{"formula": "Ga4SbAs3", "sg": "P-43m", "case": "(210) surface, terminated by half a layer of SbAs, with Ga beneath, from the bulk band edges", "xc": "r2SCAN+rVV10", "ionisation energy [eV]": 4.97}
{"formula": "SmCuS2", "sg": "P21/c", "case": "(010) surface, ending in Sm over S, from the bulk band edges", "xc": "DFT-r2SCAN", "remark": "4f levels left out", "ionisation energy [eV]": 3.47}
{"formula": "4M-YSeF", "case": "(100) surface, F-terminated, with Y beneath, from the bulk band edges", "xc": "DFT-r2SCAN", "ionisation energy [eV]": 5.88}
{"formula": "SrAgSeF", "sg": "P4/nmm", "case": "(101) surface, Se-terminated, with AgF beneath, from the bulk band edges", "xc": "DFT-HSE06", "ionisation energy [eV]": 5.80}
{"formula": "Sn2Nb2O7", "sg": "C2/m", "case": "(001) surface, terminated by half a layer of Sn, with O beneath, from the bulk band edges", "xc": "DFT-HSE06", "ionisation energy [eV]": 5.10}
{"formula": "CuNi2(PO4)2", "sg": "P21/c", "case": "(010) surface, terminated by O (out of PO2), with PO (out of PO2), Ni, O, O, Cu, O, O, Ni and PO2 beneath, from the bulk band edges", "xc": "DFT-HSE06", "ionisation energy [eV]": 10.76}
{"formula": "half-Heusler NbRuSb", "case": "(111) surface, Nb-terminated, with Ru beneath, from the bulk band edges", "xc": "DFT-HSE06", "ionisation energy [eV]": 3.97}
{"formula": "Ba2ErCl7", "sg": "P21/c", "case": "(001) surface, ending in Cl over Ba, Cl and Cl, from the bulk band edges", "xc": "r2SCAN+rVV10", "remark": "4f levels left out", "ionisation energy [eV]": 6.95}
{"formula": "Cs3Zr7BCl20", "sg": "R-3c", "case": "(10-11) surface, ending in Cl over 2 Cl (out of ZrCl3), ZrCl2 (out of ZrCl4), ZrCl2 (out of ZrCl3) and Cl, from the bulk band edges", "xc": "DFT-HSE06", "ionisation energy [eV]": 5.53}
{"formula": "double perovskite Sr2TmSbO6", "case": "(010) surface, O-terminated, with O and SrO beneath, from the bulk band edges", "xc": "DFT-HSE06", "remark": "4f levels left out", "ionisation energy [eV]": 7.45}
{"formula": "Cd2BeO3", "sg": "Cmc21", "case": "(100) surface, O-terminated, with Cd beneath, from the bulk band edges", "xc": "DFT-HSE06", "ionisation energy [eV]": 6.27}
{"formula": "Ag2Ga2Te3S", "sg": "C2", "case": "(110) surface, ending in Ag over Te, from the bulk band edges", "xc": "r2SCAN+rVV10", "ionisation energy [eV]": 5.24}
{"formula": "Ag3TaTe2Se2", "sg": "Cmm2", "case": "(110) surface, terminated by half a layer of Ag, with Te beneath, from the bulk band edges", "xc": "r2SCAN+rVV10", "ionisation energy [eV]": 4.41}
{"formula": "Cu2ZnSiSe3S", "sg": "Cm", "case": "(11-1) surface, Se-terminated, with Si beneath, from the bulk band edges", "xc": "DFT-r2SCAN", "ionisation energy [eV]": 5.51}
{"formula": "Li2SnS3", "sg": "C2/c", "case": "(101) surface, Li2SnS3-terminated, with Li2SnS3 beneath, from the bulk band edges", "xc": "DFT-HSE06", "ionisation energy [eV]": 6.42}
{"formula": "K2RuCl6", "sg": "C2/m", "case": "(100) surface, Cl-terminated, with K beneath, from the bulk band edges", "xc": "r2SCAN+rVV10", "ionisation energy [eV]": 5.81}
{"formula": "distorted infinite-layer CaFeO2", "case": "(001) surface, Ca-terminated, with 2 O beneath, from the bulk band edges", "xc": "DFT-HSE06", "ionisation energy [eV]": 2.57}
{"formula": "MgAu2F8", "sg": "C2/m", "case": "(11-1) surface, F-terminated, with F, Au (out of AuF), F (out of AuF), F and Mg beneath, from the bulk band edges", "xc": "r2SCAN+rVV10", "ionisation energy [eV]": 8.58}
{"formula": "ScInO3", "sg": "R-3", "case": "(0001) surface, ending in In over 3 O, from the bulk band edges", "xc": "DFT-HSE06", "ionisation energy [eV]": 7.08}
{"formula": "DyPS4", "sg": "I41/acd", "case": "(213) surface, terminated by S (out of PS), with 2 S, S, 2 S, 2 Dy, P (out of PS) and P3S3 beneath, from the bulk band edges", "xc": "DFT-HSE06", "remark": "4f levels left out", "ionisation energy [eV]": 7.15}
{"formula": "cubic perovskite KMnF3", "sg": "Pm-3m", "case": "(100) surface, ending in MnF2 over KF, from the bulk band edges", "xc": "DFT-HSE06", "ionisation energy [eV]": 5.75}
{"formula": "MgInBr3", "sg": "Pnma", "case": "(100) surface, In-terminated, with Br, Br, Mg, In, Br, Br and Mg beneath, from the bulk band edges", "xc": "r2SCAN+rVV10", "ionisation energy [eV]": 4.78}
{"formula": "åkermanite (Ca2MgSi2O7)", "case": "(100) surface, O-terminated, with Ca beneath, from the bulk band edges", "xc": "DFT-HSE06", "ionisation energy [eV]": 8.48}
{"formula": "Sr4MoO6", "sg": "C2/c", "case": "(001) surface, Sr-terminated, with 2 O beneath, from the bulk band edges", "xc": "r2SCAN+U", "ionisation energy [eV]": 3.02}